{"compound": "TlYSe2", "space_group": "R-3m", "method": "r2SCAN+rVV10", "magnetic moment per atom [μB per atom]": 0.00}
{"compound": "Li8InGa7Te16", "space_group": "P1", "method": "r2SCAN+rVV10", "magnetic moment per atom [μB per atom]": 0.00}
{"compound": "Ta6AlSn", "space_group": "Pm-3", "method": "DFT-PBEsol", "magnetic moment per atom [μB per atom]": 0.00}
{"compound": "Mg2CdV2O8", "space_group": "P21/c", "method": "DFT-r2SCAN", "magnetic moment per atom [μB per atom]": 0.00}
{"compound": "Hf3Sn5S12", "space_group": "P-1", "method": "r2SCAN+rVV10", "magnetic moment per atom [μB per atom]": 0.00}
{"compound": "WRe2N", "space_group": "P-3m1", "method": "DFT-r2SCAN", "magnetic moment per atom [μB per atom]": 0.00}
{"compound": "Nb4VO5", "space_group": "P4mm", "method": "r2SCAN+U", "remark": "the magnetic order is undecided", "magnetic moment per atom [μB per atom]": 0.00}
{"compound": "Sr2AlSbO6", "space_group": "Fm-3m", "method": "DFT-HSE06", "magnetic moment per atom [μB per atom]": 0.00}
{"compound": "PbV2O7", "space_group": "Pa-3", "method": "DFT-r2SCAN", "magnetic moment per atom [μB per atom]": 0.00}
{"compound": "Tl2RhIrS4", "space_group": "R-3m", "method": "r2SCAN+rVV10", "magnetic moment per atom [μB per atom]": 0.00}
{"compound": "Bi2CdI2", "space_group": "R-3m", "method": "r2SCAN+D4", "magnetic moment per atom [μB per atom]": 0.00}
{"compound": "Rh2Si3Te3", "space_group": "R-3", "method": "HSEsol", "magnetic moment per atom [μB per atom]": 0.00}
{"compound": "MnIr8", "space_group": "I4/mmm", "method": "DFT-r2SCAN", "magnetic moment per atom [μB per atom]": 0.13}
{"compound": "Nb2FeCo3Sb3", "space_group": "Imm2", "method": "DFT-r2SCAN", "magnetic moment per atom [μB per atom]": 0.00}
{"compound": "GeBr2Cl2", "space_group": "F-43m", "method": "r2SCAN+D4", "magnetic moment per atom [μB per atom]": 0.00}
{"compound": "Sr2PbSbO6", "space_group": "P21/c", "method": "r2SCAN+rVV10", "magnetic moment per atom [μB per atom]": 0.00}
{"compound": "ScHO", "space_group": "Pnma", "method": "DFT-HSE06", "magnetic moment per atom [μB per atom]": 0.00}
{"compound": "Zr7NbW", "space_group": "R3", "method": "DFT-r2SCAN", "magnetic moment per atom [μB per atom]": 0.00}
{"compound": "Na3AgMgTeO6", "space_group": "C2", "method": "DFT-r2SCAN", "magnetic moment per atom [μB per atom]": 0.00}
{"compound": "Hf2Ir4InSn", "space_group": "P4/mmm", "method": "DFT-PBEsol", "magnetic moment per atom [μB per atom]": 0.00}
{"compound": "Na4Al4Ge12Si7", "space_group": "P-43n", "method": "DFT-r2SCAN", "magnetic moment per atom [μB per atom]": 0.00}
{"compound": "MgAl2SiP4", "space_group": "Pmn21", "method": "DFT-HSE06", "magnetic moment per atom [μB per atom]": 0.00}
{"compound": "Si3As4", "space_group": "P21/m", "method": "DFT-r2SCAN", "magnetic moment per atom [μB per atom]": 0.00}
{"compound": "MgCuSb", "space_group": "I-4c2", "method": "DFT-r2SCAN", "magnetic moment per atom [μB per atom]": 0.00}